compound; system; theory; remark; site-projected s spin magnetisation (PAW sphere) [electrons]; p-projected spin density integrated over the atomic PAW sphere [electrons]
a-InGaZnO4 cooled at a rate of 270 × 10¹² K/s; "O atom (neighbours Zn at 1.97 Å (which has 4 O), In at 2.18 Å (6 O), In at 2.21 Å (5 O), In at 2.27 Å (4 O); 2.56 Å from the defect) at an O vacancy with one H 3.7 Å away (charge 0; as H on metal; the missing O was bonded to 2 In and 1 Ga; the metals nearest to the vacant site are In at 2.0 Å, Zn at 2.2 Å, Zn at 2.6 Å, Zn at 2.7 Å and Ga at 2.9 Å)"; HSE06 on r2SCAN geometries; "a learned potential made the glass; it may ionize in a larger cell"; 0.016; 0.071